Calculated properties

Task: estimate the MS-B86bl result for SrCaIrRh3 [R3m] (remark: doubtful: it includes the strain energy of another functional's geometry).
Answer: energy of mixing from Ca2IrRh3 and Sr2IrRh3 in the R-3m structure 10.57 meV/atom